First-principles data

RPBE//rev-vdW-DF2 gives Ru(CH3C(CH2)C(CH2)CH2)* → Ru* + CH3C(CH2)C(CH2)CH2* on Ru(10-15) (remark: the saddle has no imaginary mode on a rigid slab; the barrier may be far too high, as the path may not begin at the reactant's lowest pose) an activation energy from the adsorbed reactant of 0.90 eV.